{"formula": "double perovskite La2MgSnO6", "case": "electrons in the conduction band", "xc": "HSE06 + spin-orbit coupling", "thermopower S with 1e+18 carriers/cm³ at 300 K [μV/K]": -412, "thermopower S with 1e+19 carriers/cm³ at 300 K [μV/K]": -220, "thermopower S with 1e+20 carriers/cm³ at 300 K [μV/K]": -80}
{"formula": "monoclinic Ga2Ge2O7", "sg": "P21/c, No. 14", "case": "electrons in the conduction band", "xc": "HSE06 + spin-orbit coupling", "thermopower S with 1e+18 carriers/cm³ at 300 K [μV/K]": -348, "thermopower S with 1e+19 carriers/cm³ at 300 K [μV/K]": -164, "thermopower S with 1e+20 carriers/cm³ at 300 K [μV/K]": -46}
{"formula": "monoclinic CuSi2P3", "sg": "Cc, No. 9", "case": "electrons in the conduction band", "xc": "r2SCAN + spin-orbit coupling", "remark": "The undoped crystal's own electrons and holes change the coefficient by 10 μV/K or more up to 10¹⁸ per cm³ at 600 K and up to 10¹⁹ at 900 K, and the second set's often at heavier doping and lower temperature too. Those values hang on the gap, and on giving electrons and holes the same relaxation time. r2SCAN usually makes a gap too narrow. HSE06 gives these bands a gap of 0.98 eV", "thermopower S with 1e+18 carriers/cm³ at 300 K [μV/K]": -465, "thermopower S with 1e+19 carriers/cm³ at 300 K [μV/K]": -270, "thermopower S with 1e+20 carriers/cm³ at 300 K [μV/K]": -111, "thermopower S with 1e+21 carriers/cm³ at 300 K [μV/K]": -36}
{"formula": "triclinic Zr2ON2", "sg": "P1, No. 1", "case": "mobile holes (h⁺)", "xc": "HSE06 + spin-orbit coupling", "thermopower S with 1e+18 carriers/cm³ at 300 K [μV/K]": 592, "thermopower S with 1e+19 carriers/cm³ at 300 K [μV/K]": 395, "thermopower S with 1e+20 carriers/cm³ at 300 K [μV/K]": 206, "thermopower S with 1e+21 carriers/cm³ at 300 K [μV/K]": 61}
{"formula": "příbramite (CuSbSe2)", "sg": "Pnma", "case": "electrons", "xc": "r2SCAN + spin-orbit coupling", "remark": "The undoped crystal's own electrons and holes change the coefficient by 10 μV/K or more up to 10¹⁸ per cm³ at 600 K and up to 10¹⁹ at 900 K, and the second set's often at heavier doping and lower temperature too. Those values hang on the gap, and on giving electrons and holes the same relaxation time. r2SCAN usually makes a gap too narrow. HSE06 gives these bands a gap of 1.14 eV", "thermopower S with 1e+18 carriers/cm³ at 300 K [μV/K]": -582, "thermopower S with 1e+19 carriers/cm³ at 300 K [μV/K]": -386, "thermopower S with 1e+20 carriers/cm³ at 300 K [μV/K]": -204, "thermopower S with 1e+21 carriers/cm³ at 300 K [μV/K]": -70}
{"formula": "monoclinic Rb2Te5", "sg": "C2/m, No. 12", "case": "mobile holes (h⁺)", "xc": "r2SCAN + spin-orbit coupling", "remark": "The undoped crystal's own electrons and holes change the coefficient by 10 μV/K or more up to 10¹⁸ per cm³ at 600 K and up to 10¹⁹ at 900 K, and the second set's often at heavier doping and lower temperature too. Those values, of which some even have their sign reversed, hang on the gap, and on giving electrons and holes the same relaxation time. r2SCAN usually makes a gap too narrow. HSE06 gives these bands a gap of 0.76 eV", "thermopower S with 1e+18 carriers/cm³ at 300 K [μV/K]": 385, "thermopower S with 1e+19 carriers/cm³ at 300 K [μV/K]": 197, "thermopower S with 1e+20 carriers/cm³ at 300 K [μV/K]": 67, "thermopower S with 1e+21 carriers/cm³ at 300 K [μV/K]": 56}
{"formula": "Bi3SbTe6", "sg": "R-3m", "case": "holes", "xc": "r2SCAN + spin-orbit coupling", "remark": "The undoped crystal's own electrons and holes change the coefficient by 10 μV/K or more up to 10¹⁹ per cm³ at 300 K, up to 10²⁰ at 600 K and up to 10²⁰ at 900 K, and the second set's often at heavier doping and lower temperature too. Those values hang on the gap, and on giving electrons and holes the same relaxation time. r2SCAN usually makes a gap too narrow. HSE06 gives these bands a gap of 0.12 eV", "thermopower S with 1e+18 carriers/cm³ at 300 K [μV/K]": 144, "thermopower S with 1e+19 carriers/cm³ at 300 K [μV/K]": 250, "thermopower S with 1e+20 carriers/cm³ at 300 K [μV/K]": 116, "thermopower S with 1e+21 carriers/cm³ at 300 K [μV/K]": 33}
{"formula": "SrCaGaGeN", "sg": "P21/m", "case": "electrons", "xc": "r2SCAN + spin-orbit coupling", "remark": "The undoped crystal's own electrons and holes change the coefficient by 10 μV/K or more up to 10¹⁸ per cm³ at 300 K, up to 10²⁰ at 600 K and up to 10²⁰ at 900 K, and the second set's often at heavier doping and lower temperature too. Those values, of which some even have their sign reversed, hang on the gap, and on giving electrons and holes the same relaxation time. r2SCAN usually makes a gap too narrow. HSE06 gives these bands a gap of 0.49 eV", "thermopower S with 1e+18 carriers/cm³ at 300 K [μV/K]": -155, "thermopower S with 1e+19 carriers/cm³ at 300 K [μV/K]": -354, "thermopower S with 1e+20 carriers/cm³ at 300 K [μV/K]": -171, "thermopower S with 1e+21 carriers/cm³ at 300 K [μV/K]": -43}